1. orthorhombic Pb(IO<sub>3</sub>)F (Pca2<sub>1</sub>), wavelength: 1550: crystal optics for second-harmonic generation (r2SCAN+rVV10's bands, shifted to HSE06's gap) walk-off angle ρ for the best phase-matched direction at 1550 nm 5.4 degrees, optical anisotropy Δn (1550 nm) 0.218, shortest phase-matching SHG output wavelength 282 nm